Hf2PbBaO6 (No. 25), +2.4% uniaxial strain along [001], other dimensions held by PBEsol (remark: without LO-TO splitting) -> highest-frequency Γ mode without LO–TO splitting 730 1/cm
Na3HI2 (P4/mmm) by PBE+D3(BJ) (remark: without LO-TO splitting) -> highest-frequency Γ mode without LO–TO splitting 910 1/cm